optB88-vdW//rev-vdW-DF2 predicts that the reaction NH* → H* + N* on Mo/Si-terminated tetragonal MoSi2(110) (remark: the same calculation in rev-vdW-DF2 missed its lab check) has an intrinsic activation energy of the surface step, from the adsorbed reactant of 1.37 eV.
optB88-vdW//rev-vdW-DF2 predicts that Mo(CO)(NO)(ads) → Mo(CO)(ads) + NO(ads) on Mo(110) (remark: the same calculation in rev-vdW-DF2 missed its lab check; the saddle has no imaginary mode on a rigid slab; an earlier saddle may be higher) has an intrinsic activation energy of the surface step, from the adsorbed reactant of 0.73 eV.
r2SCAN+rVV10//rev-vdW-DF2 predicts that the reaction CH3OH* → CH2OH* + H* on Ru(10-15) precovered with 1.8 PhEt per nm² (1.69 nm² cell, PhEt: ethylbenzene) (remark: the same calculation in rev-vdW-DF2 missed its lab check on clean surfaces' barriers) has an intrinsic activation energy of the surface step, from the adsorbed reactant of 0.47 eV and an E_a of the reverse step, with the products adsorbed apart as the reference of 0.85 eV.
RPBE//rev-vdW-DF2 predicts that the reaction Ni(iPr-dad)* → Ni(CH3CH(CH3)NCHCNCH(CH3)CH3)* + H* on Si-terminated NiSi2(111) (iPr-dad: 1,4-diisopropyl-1,4-diazabutadiene) has an intrinsic activation energy of the surface step, from the adsorbed reactant of 0.71 eV.
optB88-vdW//rev-vdW-DF2 predicts that the surface dissociation step CH3N* + * → CH3* + N* on Al/Co-terminated CoAl(110) (remark: the same calculation in rev-vdW-DF2 missed its lab check) has an intrinsic activation energy of the surface step, from the adsorbed reactant of 1.72 eV.
RPBE//rev-vdW-DF2 predicts that Rh(CH2CHCH2)(CH2CHCH)(ads) → Rh(CH2CHCH2)(ads) + CH2CHCH(ads) on Rh(111) (remark: the saddle has no imaginary mode on a rigid slab) has an intrinsic activation energy of the surface step, from the adsorbed reactant of 0.20 eV.
r2SCAN+rVV10//rev-vdW-DF2 predicts that the bond scission of adsorbed SiHF2 that gives SiHF* and F* on iridium (211) (remark: the same calculation in rev-vdW-DF2 missed its lab check) has an intrinsic activation energy of the surface step, from the adsorbed reactant of 0.95 eV.
optB88-vdW//rev-vdW-DF2 predicts that the surface reaction AlI(ads) → Al(ads) + I(ads) on Al/Sc-terminated Al3Sc(111) (remark: the same calculation in rev-vdW-DF2 missed its lab check) has an intrinsic activation energy of the surface step, from the adsorbed reactant of 0.02 eV and a transition-state energy referenced to the vapor-phase reactant of -2.06 eV.
rev-vdW-DF2 predicts that the reaction Ti(N(CH3)2)Cl* → Ti(N(CH3)2)* + Cl* on Al-terminated γ-TiAl(110) (remark: this method missed its lab check) has an intrinsic activation energy of the surface step, from the adsorbed reactant of 0.98 eV.
RPBE//rev-vdW-DF2 predicts that the reaction CH2CHCHC* → CHCHCHC* + H* on Si-terminated C49-TiSi2(021) (axes a < c < b) has an intrinsic activation energy of the surface step, from the adsorbed reactant of 0.98 eV.